According to r2SCAN, tetragonal HfTaNb2 (P4/mmm, No. 123) has an interband ε2 (0.5 eV) of 65, an interband ε2 (0.75 eV) of 36, an interband ε2 (1 eV) of 37, an interband ε2 (1.25 eV) of 24, an interband ε2 (1.5 eV) of 20 and an interband ε2 (2 eV) of 10. According to r2SCAN, rhombohedral Ru3PtAl4 (R-3m, No. 166) has a colour CIELAB (L*) of 68, a colour CIELAB (a*) of -4, a colour CIELAB (b*) of -5 and a colour CIELAB (C*) of 6. At the r2SCAN+SOC level, BaHgSiS4 (Ama2) shows a valence spin splitting of 0.00 meV, a conduction spin splitting of 0.00 meV and a conduction spin splitting coefficient α of 0.09 eV Å. At the r2SCAN level, triclinic La4FeSi (P-1, No. 2) shows a mean Bader basin volume (La) of 29.8 Å³, a mean Bader basin volume (Fe) of 24.1 Å³ and a mean Bader basin volume (Si) of 33.7 Å³. According to r2SCAN, cubic TaMnCoGa (F-43m, No. 216) has an energy above hull of 139 meV/atom, a cohesive energy of 4.87 eV/atom, a density of 11.82 g/cm³ and a formation energy with spin-orbit coupling of -0.182 eV/atom. At the r2SCAN level, orthorhombic TiZn (Pmma, No. 51) shows an elastic constant (C11) of 225 GPa, an elastic constant (C12) of 64.5 GPa, an elastic constant (C13) of 56.5 GPa, an elastic constant (C22) of 170 GPa, an elastic constant (C23) of 102 GPa and an elastic constant (C33) of 178 GPa. According to r2SCAN+U, trigonal AgNiAlF6 (P-31c, No. 163) has a field gradient Vzz (Al) of 0.30 ×10²¹ V/m², a field gradient's asymmetry (Al) of 0.00, a quadrupole coupling size (Al) of 1.06 MHz, a highest NQR line (Al) of 0.318 MHz, a field gradient Vzz (F) of -7.09 ×10²¹ V/m² and a field gradient's asymmetry (F) of 0.48. At the r2SCAN+rVV10 level, triclinic C16H13NO2 (P-1, No. 2) shows a field gradient Vzz (N) of -7.90 ×10²¹ V/m², a field gradient's asymmetry (N) of 0.07, a quadrupole coupling size (N) of 3.91 MHz and a highest NQR line (N) of 3.00 MHz.